{"formula": "Ir(MeCp)(cod) adsorbed on Ir(100)", "case": "cod: 1,5-cyclooctadiene", "xc": "optB88-vdW//rev-vdW-DF2", "remark": "the same calculation in rev-vdW-DF2 missed its lab check on binding energies", "adsorption free energy in the harmonic approximation at 200 °C and 10 Pa [eV]": -0.34, "adsorption free energy in the harmonic approximation at 300 °C and 10 Pa [eV]": -0.06, "adsorption free energy in the harmonic approximation at 400 °C and 10 Pa [eV]": 0.23}
{"formula": "a shorted capacitor of tetragonal (P4mm) PbTiO3 (001) between Ir(001) electrodes", "case": "16 cation planes thick, ending in TiO2 below and PbO above, fcc Ir strained to fit the film, abrupt single-domain model, polarized toward the top interface", "xc": "r²SCAN+rVV10", "remark": "the same calculation in HSE06 missed its lab check", "n-type SBH (polarization away from the interface) [eV]": 0.73, "electron injection barrier at the electrode to which the polarization points [eV]": 1.00, "Φp (P pointing away from the interface) [eV]": 1.33, "hole barrier Φh at the interface with positive bound polarization charge [eV]": 1.06}
{"formula": "monoclinic HfO₂", "case": "Nb replacing Hf paired with a vacant O site (Nb_{Hf}–Vac_{O}), charge +1, on the O site with 4 Hf at 2.14 to 2.25 Å, atom: O with 1 Nb at 1.93 Å and 2 Hf at 2.13 to 2.19 Å, 1.9 Å from the defect", "xc": "r²SCAN ΔSCF", "remark": "such values missed their lab check", "oxygen 1s core-electron binding energy minus its value at the same site in the defect-free lattice [eV]": 0.57, "ΔEB(O 1s) relative to the perfect-crystal O site average [eV]": 0.33, "initial-state contribution to the O 1s core-level shift relative to the same site in the perfect crystal [eV]": 0.86, "screening contribution to the O 1s binding-energy shift with respect to the corresponding site in the pristine crystal [eV]": -0.29}
{"formula": "IrAl intermetallic", "sg": "Pm-3m, no. 221", "case": "Pd replacing Ir (Pd_{Ir})", "xc": "r2SCAN meta-GGA", "partial charge on palladium from Bader analysis [e]": -1.55, "Pd magnetic moment [μ_B]": 0, "relaxation volume [Å3]": 1.7, "shortest Pd-Al interatomic distance [Å]": 2.58, "shortest Pd-Ir interatomic distance [Å]": 3.02}